First-principles data

| compound | space group | method | λ |
|---|---|---|---|
| Al4 La1 | I4/mmm | linear response in PBEsol | 0.46 |